Computed values

Nb2MoC2Cl2 (R-3m) was studied in r²SCAN+rVV10, where its average volume per atom equals 15.2 Å³ per atom.

Tc2ThH6 (No. 62) was studied in HSE06, where its average volume per atom equals 8.5 Å³ per atom.

Within r²SCAN+rVV10, Rb5Li4Mg6H7F14 (Cmmm) is found to have an average volume per atom of 11.9 Å³ per atom.

Pt2CuNaO6 (No. 65) was studied in r²SCAN+U, where its average volume per atom equals 11.3 Å³ per atom.